[harmonic transition-state theory on rev-vdW-DF2] H* release from Mo((CH3)3CN)2(N(CH3)2)2* to form Mo((CH3)3CN)2(CH3NCH2)(N(CH3)2)* on Mo(321) bearing a coadsorbed O layer of 7.8 atoms per nm², 1.67 nm² cell (remark: this method missed its lab check on clean surfaces' barriers; the layer rearranges into a higher form than its reference, and a lower one may exist; may be too fast, as any rise to the separated fragments isn't counted): decadic logarithm of the reactive sticking coefficient at 300 °C in the absence of blocking by the layer = 0.0
[harmonic transition-state theory on RPBE//rev-vdW-DF2] the reaction SiHCl3* → SiCl3* + H* on Ni/Si-terminated NiSi(111) precovered with 2.6 PF3 per nm², 1.16 nm² cell (remark: may be too fast, as any rise to the separated fragments isn't counted): decadic logarithm of the reactive sticking coefficient at 300 °C in the absence of blocking by the layer = -19.2
[harmonic transition-state theory on RPBE//rev-vdW-DF2] reaction Pt(CH3)3(Cp)* → Pt(CH3)3* + (Cp)* on Si-terminated PtSi(011) (axes b < a < c) precovered with 17.7 Pt per nm², 1.58 nm² cell (remark: the barrier may be far too high, as the path may not begin at the reactant's lowest pose; the surface itself rearranges; may be too fast, as any rise to the separated fragments isn't counted): log10 of the fraction of gas-phase collisions with the surface that lead to reaction at 300 °C = -13.8
[harmonic transition-state theory on RPBE//rev-vdW-DF2] SiH2Cl2* ⟶ SiH2Cl* + Cl* on a 4.0 nm⁻² Cp-precovered, Si-terminated CoSi2(111) surface, 1.49 nm² cell (remark: the layer has a lower arrangement that the search missed; the barrier may be too low, as DFT didn't follow the whole path): decadic logarithm of the reactive sticking coefficient at 300 °C in the absence of blocking by the layer = -24.6
[harmonic transition-state theory on optB88-vdW//rev-vdW-DF2] the reaction Ru(CH2CHCHCH2)(PhEt)* → Ru(cyclo[C(CHCH3)CHCHCHCHCH])(CH2CHCHCH2)* + H* on Ru(0001) precovered with 7.5 O per nm², 1.59 nm² cell, PhEt: ethylbenzene (remark: the same calculation in rev-vdW-DF2 missed its lab check on clean surfaces' barriers; may be too fast, as any rise to the separated fragments isn't counted): decadic logarithm of the reactive sticking coefficient at 300 °C in the absence of blocking by the layer = 0.0
[harmonic transition-state theory on rev-vdW-DF2] H2O2* dissociation to 2 OH* on the Ir(111) surface covered with 2.9 PF3 per nm², 1.03 nm² cell (remark: this method missed its lab check on clean surfaces' barriers; any barrier to entering the layer is left out): decadic logarithm of the reactive sticking coefficient at 300 °C in the absence of blocking by the layer = 0.0
[harmonic transition-state theory on optB88-vdW//rev-vdW-DF2] the reaction O2* → 2 O* on Rh(111) precovered with 1.3 hfac per nm², 1.57 nm² cell, hfac: hexafluoroacetylacetonate (remark: the same calculation in rev-vdW-DF2 missed its lab check on clean surfaces' barriers; any barrier to entering the layer is left out): decadic logarithm of the reactive sticking coefficient at 300 °C in the absence of blocking by the layer = 0.0
[harmonic transition-state theory on optB88-vdW//rev-vdW-DF2] reaction Ni(Me-amd)2* → Ni(CH3NC(CH3)NCH2)(Me-amd)* + H* on Al/Ni-terminated NiAl(110) precovered with 12.2 Al per nm², 1.64 nm² cell, Me-amd: N,N'-dimethylacetamidinate (remark: the same calculation in rev-vdW-DF2 missed its lab check on clean surfaces' barriers; the surface itself rearranges; may be too fast, as any rise to the separated fragments isn't counted): log10 of the fraction of gas-phase collisions with the surface that lead to reaction at 300 °C = 0.0
[harmonic transition-state theory on RPBE//rev-vdW-DF2] the reaction Ti(N(CH3)2)3(Cp)* → Ti(CH3NCH2)(N(CH3)2)2(Cp)* + H* on Si/Ti-terminated C54-TiSi2(131) (axes a < b < c) (remark: the barrier may be too low, as DFT didn't follow the whole path): log10 of the fraction of gas-phase collisions with the surface that lead to reaction at 300 °C = -19.6
[harmonic transition-state theory on RPBE//rev-vdW-DF2] the reaction TiCl4* → TiCl3* + Cl* on Al-terminated Al3Ti(110) precovered with 17.9 Ti per nm², 1.4 nm² cell (remark: the surface itself rearranges; may be too fast, as any rise to the separated fragments isn't counted): log10 of the fraction of gas-phase collisions with the surface that lead to reaction at 300 °C = 0.0
[harmonic transition-state theory on RPBE//rev-vdW-DF2] reaction MoF5* → MoF4* + F* on Si-terminated Mo3Si(110) precovered with 5.9 CH3 per nm², 1.35 nm² cell (remark: the surface itself rearranges; the layer rearranges into a higher form than its reference, and a lower one may exist; may be too fast, as any rise to the separated fragments isn't counted; further bonds break past the saddle): decadic logarithm of the reactive sticking coefficient at 300 °C in the absence of blocking by the layer = -14.1
[harmonic transition-state theory on rev-vdW-DF2] surface reaction ScCl3(ads) → ScCl2(ads) + Cl(ads) on Al/Sc-terminated Al3Sc(111) initially covered with CH3CH(CH2)CH3 at 3.4 per nm², 1.16 nm² cell (remark: this method missed its lab check on clean surfaces' barriers; the saddle has no imaginary mode on a rigid slab; the layer rearranges into a higher form than its reference, and a lower one may exist; may be too fast, as any rise to the separated fragments isn't counted): decadic logarithm of the reactive sticking coefficient at 300 °C in the absence of blocking by the layer = 0.0